Calculated properties

[DFT-r2SCAN] schafarzikite-type MgSb2O4, substitutional Sn on the Sb site: width of the acceptor-related luminescence band at room temperature = 0.52 eV